ωB97M-V//ωB97X-D3(BJ) predicts that the gas-phase ion-pair formation e⁻ + SiCpF → SiCp⁺ + F⁻ + e⁻ (remark: not checked against measurements) has a reaction threshold energy from thermochemistry at 0 K of 7.84 eV.
B2GP-PLYP-D3(BJ)//ωB97X-D3(BJ) gives the gas-phase ion-pair formation e⁻ + Ta(O)Me3 → TaMe3⁺ + O⁻ + e⁻ (remark: not checked against measurements) a reaction threshold energy from thermochemistry at 0 K of 13.58 eV.
r2SCAN-D4//ωB97X-D3(BJ) gives the gas-phase electron-impact dissociative ionization e + Rh(CO)(N2) → Rh(N2)⁺ + CO + 2e (remark: not checked against measurements) a reaction threshold energy from thermochemistry at 0 K of 9.96 eV.
B2GP-PLYP-D3(BJ)//ωB97X-D3(BJ) gives the electron-attachment-induced fragmentation of vapor-phase PBr3 into PBr2⁻ and neutral Br (remark: not checked against measurements) a reaction threshold energy from thermochemistry at 0 K of 0.78 eV.